When Bi2Rh2Sr (No. 11) is calculated with DFT-r2SCAN, the mean Bader basin volume (Sr) is 19.8 Å³, the mean Bader basin volume (Rh) is 23.5 Å³ and the mean Bader basin volume (Bi) is 27.1 Å³. When Zn5Au2Ba5 (No. 12) is calculated with DFT-r2SCAN, the mean Bader basin volume (Ba) is 31.5 Å³, the mean Bader basin volume (Au) is 32.9 Å³ and the mean Bader basin volume (Zn) is 32.8 Å³. When YAgRbF5 (No. 15) is calculated with DFT-r2SCAN, the mean Bader basin volume (Rb) is 26.7 Å³, the mean Bader basin volume (Ag) is 24.2 Å³, the mean Bader basin volume (Y) is 12.4 Å³ and the mean Bader basin volume (F) is 17.4 Å³. We ran DFT-r2SCAN on PtMg2Sr2 (No. 15) and found that its mean Bader basin volume (Sr) is 23.9 Å³, its mean Bader basin volume (Mg) is 22.9 Å³ and its mean Bader basin volume (Pt) is 54.1 Å³.